VNbCP (space group R3m)
functional: DFT (PBEsol)
ΔE_f: -0.66 eV atom⁻¹

K3Na5S4 (space group P-43m, no. 215)
functional: DFT (PBEsol)
ΔE_f: -1.02 eV atom⁻¹

In3PSb2 (space group Imm2)
functional: SCAN
ΔE_f: -0.20 eV atom⁻¹

Rb2SiF6 (space group Fm-3m)
functional: DFT (LDA)
ΔE_f: -3.53 eV atom⁻¹
observed: formation enthalpy -678.4 kcal/mol (298 K)